DFT results

1. SiGe3N4O2 (P1, triclinic): r²SCAN volume per atom 13.3 Å³ per atom
2. AlIn2Sb3 (P3m1, trigonal): r²SCAN volume per atom 33.2 Å³ per atom